First-principles data

W4MgLu7O24 (P1, #1) | r2SCAN+U | bulk modulus 168 GPa
Cr4C3N (P-6m2) | r2SCAN meta-GGA | shear modulus 285 GPa | Young's modulus 681 GPa
LaBa4SbSe4 (I4/m, #87) | r2SCAN+rVV10 | bulk modulus 42 GPa
NiAs-type platinum monobismuthide, (11-20) surface plane | r2SCAN+rVV10 | work function 4.4 eV
monoclinic gallium(III) sulfide, (1 0 -1) surface plane | r2SCAN meta-GGA | surface energy 0.5 J/m²
Al2CaC2 (P-3m1, #164) | r2SCAN meta-GGA | electronic permittivity by r2SCAN 7.98
AlAu2ThSi (P4/nmm, #129), (1 0 3) surface plane | r2SCAN meta-GGA (remark: on (103), with the saddle 0.12 eV below the gas) | barrier to splitting gaseous NH3 in r2SCAN 0.00 eV
CdTl2Te4 (I-4, #82) | r2SCAN+rVV10 | bulk modulus 27 GPa
Zr2InN2 (P4/nmm, #129) | r2SCAN meta-GGA | shear modulus 51.1 GPa | Young's modulus 135 GPa
PbLi2GeS4 (I-42m, #121), temperature: 300 | PET-MAD, anharmonic (SCPH), on a structure that the potential relaxed and DFT didn't | anharmonicity σ, without zero-point motion, at 300 K by SCPH in a learned potential 0.28
SnPa2O6 (C2/c, #15) | r2SCAN meta-GGA | density 8.32 g/cm³ | energy above competing phases 52 meV/atom | cohesive energy 6.93 eV/atom
Sn4TeSe3 (P213, #198), interstitial hydrogen | r2SCAN+rVV10, against HSE06's band edges | defect's donor level, below the conduction-band bottom 0.52 eV | defect's acceptor level, above the valence-band top 0.84 eV | defect's deepest level, from the nearer band edge 0.52 eV | formation energy of interstitial H⁺ at the valence-band top 0.76 eV
InHg6As3Se12 (R3m, #160) | r2SCAN+rVV10 | net magnetic moment 0.0 μB per atom
Nb4CoTe4 (I4/m, #87) | DFT-LDA | volume 21 Å³ per atom
Cd9Te7Se2 (Cmc21, #36) | r2SCAN+rVV10 | volume 33 Å³ per atom
TaScMn2O6 (R3, #146) | r2SCAN+U | shear modulus 80 GPa | Young's modulus 209 GPa